Task: estimate the r2SCAN on r2SCAN+rVV10 geometries result for a surface Zr atom (bonded to 6 O and H; 1.1 Å below the adsorbate-free surface's top heavy atom) beside intact adsorbed SiH2(NEt2)2 on ZrO₂(1̄11) (monoclinic, clean surface) (adsorbate coverage of 0.75 per nm²).
Answer: Q_Bader of Zr (ground state) 2.62 e and q_Bader(Zr) with the core hole (hole charge included) 2.65 e